According to r2SCAN+rVV10, a free-standing ZrO2 slab (parent phase: polar orthorhombic Pca21, orientation: (111), cation layers: 5) (clean slab at +1.5% equibiaxial strain, polar axis along [001]) (remark: the same calculation in HSE06 missed its lab check; the k-mesh can miss a band edge) has an ionisation energy (from the bulk band edge, polarization's positive face) of 6.64 eV and an ionisation energy (from the bulk band edge, polarization's negative face) of 7.81 eV.